1. NbCu2Zn3 [P4/mmm]: r²SCAN D_calc 8.490 g/cc, mean NN distance 2.570 Å, length of lattice vector a 2.853 Å, lattice parameter c 9.997 Å, average of the 8 shortest interatomic distances from the Cu site 2.527 Å
2. RbRhSe2 [R-3m]: PBEsol on HSE06 bands + SOC isotropic average of the electron mobility at T = 300 K 255.0 cm²/(V s), electron mobility perpendicular to the c axis at 300 K 320.6 cm²/(V s), μ_e along c at 300 K 123.7 cm²/(V s)
3. MnPt2Ni9 [P-3m1]: r2SCAN+rVV10 density of states within about 0.4 eV of the Fermi energy 0.810 states/eV per atom, spin polarization ratio near the Fermi energy -59.56 %, highest spin moment of any atom 3.805 Bohr magnetons
4. Ca2Al2Se5 [P-3m1], (0001) plane strained biaxially by +1.5%, remaining dimensions unchanged: rVV10 lowest zone-center optical phonon frequency (negative if imaginary) 36.28 cm⁻¹
5. Cs2GeCl4Br2 [I4/mmm]: PET-MAD-S 1.6 (machine-learned potential) second-order elastic constant C44 8.72 GPa, Poisson's ratio from the Hill-averaged bulk and shear moduli 0.256, polycrystalline P-wave velocity 2.405 km/s, aggregate shear-wave velocity V_S 1.377 km/s, Θ_D (elastic) 143.6 K
6. CoIn2 [I4/mcm]: SevenNet-0 (machine-learned potential) second-order elastic constant C44 17.21 GPa, Poisson's ratio from the Hill-averaged bulk and shear moduli 0.357, polycrystalline P-wave velocity 3.176 km/s, aggregate shear-wave velocity V_S 1.499 km/s, Θ_D (elastic) 187.8 K
7. LaY3Sb2Se2 [Pm]: PBEsol (remark: without LO-TO splitting) maximum zone-center phonon frequency (no LO-TO splitting) 192 cm⁻¹
8. Hf3Fe2CoPt6 [C2/m]: r2SCAN+rVV10 (remark: doubtful: it includes the strain energy of another functional's geometry) E_f -0.82 eV/atom
9. Rh3PtAl4 [Pmmm], at 1.5 GPa: MACE-MPA-0 (machine-learned potential) (remark: without LO-TO splitting) maximum zone-center phonon frequency (no LO-TO splitting) 317 cm⁻¹
10. NbPt2 [Immm], -0.8% equibiaxial strain in (001): r²SCAN longest Nb–X distance (X = first-shell neighbor) 2.882 Å, strain component in the direction normal to (001) 0.668 %
11. PbHgSeTe [P3m1]: HSE06 mean atomic volume 37.7 Å³/atom
12. SrRhZn [P-6m2]: PET-OMat-S (machine-learned potential) lowest zone-center optical phonon frequency (negative if imaginary) 97.63 cm⁻¹